We ran DFT-r2SCAN on NaInS2(120) surface (#33) and found that its surface energy γ is 0.51 J m-2.
We ran DFT-r2SCAN on Pd4AlSi(102) surface (#26) and found that its surface energy γ is 1.57 J m-2.